Calculated properties

Formula  Symmetry  Case  Theory  Cell volume per atom [Å3/atom]
MgZn2SSe2  Cmc21  -  vdW-DF2  25.4
gamma-Ge3N4  Fd-3m  at 10 GPa  MACE-MPA-0 (machine-learned potential)  9.8
Mn4Ni4BiSb3  P-43m  -  PET-OMat-S (machine-learned potential)  17.6
RbAgSb2S4  C2  -  HSE06  31.9
GaAlB2N4  Pm  -  r²SCAN  8.2
MgHfN2  R-3m  -1% uniaxial strain along [0001]  LDA  10.8
PdNi3Si2  P4mm  -  HSE06  11.8
Nb5In  P4/mmm  +1.2% biaxial strain in the (001) plane  r²SCAN  18.8
zincblende GaSb  -  +2% biaxial strain in the (001) plane  r2SCAN+D4  29.1
Ta2Nb2Mo3Pt  Pmmm  -  HSEsol  16.2
AgCuGa4  P4/mmm  -  r2SCAN+D3(BJ)  17.1
In2Al5As4P3  R3m  +0.5% biaxial strain in the (0001) plane  PBEsol  23.3
Ga4P2AsSb  I-4  -  GFN1-xTB (tight binding)  24.2
ScZn2SbO6  R3  +3.6% uniaxial strain along [0001]  LDA  11.1
Ru2PtPd  P4/mmm  -  HSE06  14.0
MgCd2ZnSO3  Pm  -  r²SCAN  15.7
Ba4BiTe2Br  I4/mmm  -  SCAN+rVV10  42.7
InAuSb2  Cmmm  -  PET-MAD-S 1.6 (machine-learned potential)  26.5
Sn3S2Se4  P-3m1  +4.5% biaxial strain in the (0001) plane  HSE06+D3  26.7
Ta2CAs  R3m  -  PET-MAD-S 1.6 (machine-learned potential)  14.1
kesterite Ag2ZnSnTe4  -  +2.25% biaxial strain in the (001) plane  SOGGA  31.1
LiTeF6  Fm-3m  -  LDA  15.1
NbAsS  Immm  -  PBEsol  17.0
Mo4Se5STe2  P1  -  MACE-MPA-0+D3(BJ) (machine-learned potential)  21.2